Compound & Theory & Remark & Result \\
\hline
gas-phase reaction [Nb(OH)5]2 → 2 Nb(OH)5 & PBE0-D3(BJ) & not checked against measurements & dissociation enthalpy ΔH at 298 K 127.5 kJ mol⁻¹; ΔS(298 K, 1 bar) for the reaction 241 J/(mol K) \\
gas-phase reaction [InMe2(NEtMe)]2 → 2 InMe2(NEtMe) & r²SCAN-D4//PBE0-D3(BJ) & not checked against measurements & dissociation enthalpy ΔH at 298 K 200.0 kJ mol⁻¹ \\
the gas-phase reaction Mo3F15 → 3 MoF5 & RPBE//PBE0-D3(BJ) & not checked against measurements; a ground state's spin is unsure & ΔH$_{diss}$ at 298 K 99.5 kJ mol⁻¹ \\
gas-phase reaction [GaMe2(SMe)]2 → 2 GaMe2(SMe) & ωB97M(2)//PBE0-D3(BJ) & not checked against measurements & dissociation enthalpy ΔH at 298 K 140.9 kJ mol⁻¹ \\
gas-phase reaction [CdF2]2 → 2 CdF2 & PBE0-D3(BJ) & not checked against measurements & dissociation enthalpy ΔH at 298 K 127.2 kJ mol⁻¹; ΔS(298 K, 1 bar) for the reaction 130 J/(mol K) \\
gas-phase reaction [V(OiPr)4]2 → 2 V(OiPr)4 & PBE0-D3(BJ) & not checked against measurements; a ground state's spin is unsure & dissociation enthalpy ΔH at 298 K 88.2 kJ mol⁻¹; ΔS(298 K, 1 bar) for the reaction 271 J/(mol K) \\
gas-phase reaction [In(OH)]2 → 2 In(OH) & ωB97M-V//PBE0-D3(BJ) & not checked against measurements & dissociation enthalpy ΔH at 298 K 153.4 kJ mol⁻¹; ΔG$_{rxn}$ at 298 K and 1 bar 105 kJ mol⁻¹; ΔG$_{rxn}$ at 500 K and 1 bar 71 kJ mol⁻¹; ΔG$_{rxn}$ at 700 K and 1 bar 39 kJ mol⁻¹ \\
gas-phase reaction [SiF2]2 → 2 SiF2 & PBE0-D3(BJ) & not checked against measurements & dissociation enthalpy ΔH at 298 K 33.7 kJ mol⁻¹; ΔS(298 K, 1 bar) for the reaction 148 J/(mol K) \\
gas-phase reaction [AlBr3]2 → 2 AlBr3 & ωB97M-V//PBE0-D3(BJ) & - & dissociation enthalpy ΔH at 298 K 116.5 kJ mol⁻¹; ΔG$_{rxn}$ at 298 K and 1 bar 64 kJ mol⁻¹; ΔG$_{rxn}$ at 500 K and 1 bar 25 kJ mol⁻¹; ΔG$_{rxn}$ at 700 K and 1 bar -13 kJ mol⁻¹ \\
gas-phase reaction Al2(CH3)4Cl2 → 2 Al(CH3)2Cl & optB88-vdW//PBE0-D3(BJ) & not checked against measurements & ΔH$_{diss}$ at 298 K 122.5 kJ mol⁻¹ \\
the gas-phase reaction [Sc(NH2)3]2 → 2 Sc(NH2)3 & CCSD(T)//PBE0-D3(BJ) & not checked against measurements & dissociation enthalpy ΔH at 298 K 275.3 kJ mol⁻¹ \\
gas-phase reaction [BH2(SMe)]2 → 2 BH2(SMe) & CCSD(T)//PBE0-D3(BJ) & not checked against measurements & dissociation enthalpy ΔH at 298 K 79.6 kJ mol⁻¹ \\
gas-phase reaction [GaCl2(NH2)]2 → 2 GaCl2(NH2) & ωB97M(2)//PBE0-D3(BJ) & not checked against measurements & dissociation enthalpy ΔH at 298 K 230.7 kJ mol⁻¹ \\
gas-phase reaction [MgF2]2 → 2 MgF2 & ωB97M(2)//PBE0-D3(BJ) & not checked against measurements & dissociation enthalpy ΔH at 298 K 247.2 kJ mol⁻¹ \\
the gas-phase reaction [GaF3]2 → 2 GaF3 & CCSD(T)//PBE0-D3(BJ) & - & dissociation enthalpy ΔH at 298 K 173.2 kJ mol⁻¹ \\
gas-phase reaction [PbH2]2 → 2 PbH2 & ωB97M-V//PBE0-D3(BJ) & not checked against measurements & dissociation enthalpy ΔH at 298 K 128.3 kJ mol⁻¹; ΔG$_{rxn}$ at 298 K and 1 bar 84 kJ mol⁻¹; ΔG$_{rxn}$ at 500 K and 1 bar 54 kJ mol⁻¹; ΔG$_{rxn}$ at 700 K and 1 bar 24 kJ mol⁻¹ \\